First-principles data

Hf6Co16Si7 (space group Fm-3m) by PBE → lattice constant a 11.33 Å [observed: a = 11.404 Å (Th6Mn23 type (G phase))]
2H-SnS2, (0001) in-plane biaxial strain of +1.6% by PBE+D3(BJ) → lattice constant a 3.726 Å, density 4.421 g/cm³, mean distance to the nearest neighbour 2.599 Å, shortest distance from S to its first shell of neighbours 2.599 Å, longest distance from S to its first shell of neighbours 2.599 Å [observed: unstrained SnS2 (hexagonal, P-3m1): a = 3.651, c = 5.904 Å (single crystal, halogen-free vapor transport, slightly sulfur deficient, X-ray diffraction), density 4.5 g/cm³]
Na2CuCl3 (space group #164), pressure: 6 GPa by PBEsol → lattice constant a 3.677 Å, lattice constant c 8.859 Å, density 3.456 g/cm³, mean distance to the nearest neighbour 2.559 Å, shortest distance from Cu to its first shell of neighbours 2.476 Å, longest distance from Cu to its first shell of neighbours 2.476 Å
GaAlAsSb (space group P3m1), -1.6% biaxial strain in the (0001) plane by PBE → lattice constant a 4.143 Å, lattice constant c 6.996 Å, density 4.684 g/cm³, mean distance to the nearest neighbour 2.528 Å, shortest distance from Al to its first shell of neighbours 2.514 Å, longest distance from Al to its first shell of neighbours 2.699 Å
wurtzite CdS (space group P63mc), -2% uniaxial strain along [11-20] by PBEsol → lattice constant a 4.138 Å, lattice constant c 6.754 Å, density 4.863 g/cm³, mean distance to the nearest neighbour 2.519 Å, shortest distance from S to its first shell of neighbours 2.519 Å, longest distance from S to its first shell of neighbours 2.526 Å [observed: unstrained CdS (hexagonal, P63mc): a = 4.137, c = 6.716 Å, density 4.82 g/cm³ (298 K)]
ε-FeSi by PBE → lattice constant a 4.448 Å, density 6.336 g/cm³, mean distance to the nearest neighbour 2.277 Å, shortest distance from Fe to its first shell of neighbours 2.277 Å, longest distance from Fe to its first shell of neighbours 2.727 Å [observed: a = 4.49 Å (B20, powder, mechanically alloyed, formed alongside B2 Fe(Al,Si)), density 6.1 g/cm³ (300 K)]
TiNbGe4 (space group F222), -3% biaxial strain in the (001) plane by PBE → lattice constant a 4.901 Å, lattice constant b 8.439 Å, lattice constant c 9.009 Å, density 7.688 g/cm³, mean distance to the nearest neighbour 2.651 Å, shortest distance from Nb to its first shell of neighbours 2.672 Å
Bi2Sb4SeTe8 (space group Cm), +1.5% biaxial strain in the (100) plane by r2SCAN+D3(BJ) → lattice constant a 22.15 Å, lattice constant b 4.356 Å, lattice constant c 11.60 Å, density 6.651 g/cm³, mean distance to the nearest neighbour 2.995 Å, shortest distance from Sb to its first shell of neighbours 2.736 Å
In8SeSTe6 (space group Cmm2), +3% uniaxial strain along [010] by PBE → lattice constant a 7.106 Å, lattice constant b 12.44 Å, lattice constant c 12.01 Å, density 5.614 g/cm³, mean distance to the nearest neighbour 2.928 Å, shortest distance from Te to its first shell of neighbours 2.852 Å
Sc2MnO4 (space group #130) by PBE+U → lattice constant a 7.590 Å, lattice constant c 5.705 Å
Hg2STe (space group P3m1) by PBEsol → lattice constant a 4.381 Å, lattice constant c 7.210 Å, density 7.771 g/cm³, mean distance to the nearest neighbour 2.618 Å, shortest distance from Te to its first shell of neighbours 2.773 Å, longest distance from Te to its first shell of neighbours 2.819 Å
BiF3 (space group Fm-3m) by PBE → lattice constant a 5.781 Å, density 9.142 g/cm³, mean distance to the nearest neighbour 2.503 Å [observed: a = 5.865 Å (D0_3 (BiF3 type)), density 8.3 g/cm³ (cubic, 298 K)]
EuRu4Ni5Si4 (space group #140) by PBE+U → lattice constant a 8.189 Å, lattice constant c 11.56 Å
Ca (space group #139) by PBEsol → lattice constant a 4.427 Å, lattice constant c 4.124 Å, density 1.647 g/cm³, mean distance to the nearest neighbour 3.748 Å, shortest distance from Ca to another atom 3.748 Å [observed: Ca (α, Fm-3m): density 1.55 g/cm³ (300 K)]
cubic perovskite SrFeO3 (space group #221) by PBEsol → lattice constant a 3.792 Å, density 5.829 g/cm³, mean distance to the nearest neighbour 2.053 Å [observed: a = 3.87 Å (perovskite), density 5.488 g/cm³ (perovskite, from unit-cell volume)]
InGaO3 (space group #155) by PBEsol → lattice constant a 5.284 Å, lattice constant c 13.92 Å, density 6.886 g/cm³, mean distance to the nearest neighbour 2.031 Å